{"compound": "Sn2ZrS2Se4", "space_group": "#8", "method": "HSE06+D3", "lattice constant a [Å]": 14.35, "lattice constant b [Å]": 3.742, "lattice constant c [Å]": 8.977, "density [g/cm³]": 5.079, "mean distance to the nearest neighbour [Å]": 2.616, "β of the conventional cell [°]": 106.0}
{"compound": "NiHf4Si", "space_group": "#97", "method": "DFT-r2SCAN", "lattice constant a [Å]": 6.416, "lattice constant c [Å]": 5.318}
{"compound": "GeSb2Te4 (GST124)", "space_group": "#160", "method": "r2SCAN+rVV10", "lattice constant a [Å]": 4.223, "lattice constant c [Å]": 42.88}
{"compound": "FeMn2Ge", "space_group": "#123", "system": "titanium substituting for manganese (Ti(Mn)), sublattice concentration 1/16", "method": "DFT-PBEsol", "lattice constant a [Å]": 3.637, "lattice constant c [Å]": 3.557, "mean distance from the doped site to its 12 nearest neighbours [Å]": 2.592, "change in volume per atom [%]": 1.156}